DFT results

We ran RPBE on Si diffusion along the Σ5(210)[001] symmetric tilt GB in bcc W (remark: the same calculation in r2SCAN missed its lab check) and found that its barrier to silicon migration by an interstitial or interstitialcy mechanism along [1-20] is 2.26 eV.
We ran r²SCAN on an O atom (bonded to 2 In and 2 Zn; 3.87 Å from the defect) at interstitial H (charge +1; as a hydroxyl; nearest metals In at 2.4 Å, In at 2.4 Å, Ga at 2.4 Å, Zn at 2.6 Å and Zn at 3.2 Å) in amorphous InGaZnO_x (In/Ga/Zn molar ratio 3/1/2) (remark: not checked against measurements; a learned potential made the glass; without the cell's charged background, about 0.2 eV higher per unit of positive charge; with the core hole its sign may differ) and found that its initial-state O 1s core-level binding energy shift relative to the O average in the defect-free film is -0.01 eV and its initial-state oxygen 1s core-electron binding energy minus that of the same atom without the defect is 0.09 eV.
We ran rev-vdW-DF2 on the reaction SiCl3F* → SiCl2F* + Cl* on Si-terminated ZrSi2(021) (axes c < a < b) (remark: this method missed its lab check; DFT didn't follow the whole path) and found that its transition-state energy relative to the adsorbed reactant is 0.24 eV and its transition-state energy relative to the gas-phase reactant is -0.11 eV.
When the band of the antisymmetric Si-Cl stretch of Cl bonded to Si (2 modes per cell) at the reacting site after the step O-H* + Si2Cl6 → O-Si(SiCl3)Cl2* + HCl (SiCl3 = trichlorosilyl) on hydroxylated (-111) face of monoclinic-phase HfO₂ with singly coordinated OH at 2.3 nm⁻² and bridging OH at 2.3 nm⁻² (supercell cross-section 1.3 nm²) is calculated with rev-vdW-DF2 (remark: such values missed their lab check in r2SCAN+rVV10; the product may have lower forms), the intensity-weighted band center in the harmonic approximation is 549 cm⁻¹.